{"compound": "(210)-oriented Co₂BeSi surface", "space_group": "No. 225", "method": "r2SCAN", "E_surf [J/m2]": 2.86}
{"compound": "Ba₈Fe₇GaSi₄O₂₈", "space_group": "No. 3", "system": "compare: mixture", "method": "RPBE", "GGA-RPBE atomic volume [Å³/atom]": 16.69, "energy of formation E_f at the RPBE level [eV atom⁻¹]": -2.208, "maximum atomic moment m_max at the RPBE level [μ_B]": 3.39}